DFT results

compound & symmetry & system & theory & remark & result \\
\hline
Cd2SnO4 & Pbam & - & HSE06 hybrid DFT & - & calculated band gap 2.1 eV \\
barium metaantimonate (BaSb$_2$O$_6$) & #123 & biaxially strained by +2% in the (001) plane & revTPSS & - & density of states within about 0.2 eV of the Fermi energy 0.241 states/eV per atom \\
intermetallic RuPt$_3$ & #47 & - & rMS-RPBEl & doubtful: it includes the strain energy of another functional's geometry & ΔE$_f$ 0.0 eV per atom \\
intermetallic Ag$_2$Au & #139 & biaxially strained by +2% in the (001) plane & GGA-PBEsol & - & atomic volume 17 Å3/atom \\
intermetallic ScAgZn$_2$ & #216 & - & r2SCAN meta-GGA & - & intrinsic resistivity at 300 K 22 μΩ·cm \\
K$_2$SnBr$_4$ (potassium tin bromide) & #12 & - & AFQMC & - & cohesive energy per atom 3.054 eV per atom \\
Pd$_3$Ge (palladium germanide) & #221 & lattice parameters set to Pd$_3$Sn values & r2SCAN meta-GGA & - & calculated band gap 0.0 eV \\
Mg$_2$SnSiN$_4$ & #121 & -1.5% uniaxial deformation along [100] & r2SCAN meta-GGA & - & c 9.515 Å; mass density 4.341 g/cm^3; nearest-neighbor distance averaged over all atoms 1.879 Å; min. Sn–1NN distance 2.084 Å; longest center-to-vertex distance in the Sn coordination polyhedron 2.084 Å; ⟨ε$_⊥$⟩ 0.588 % \\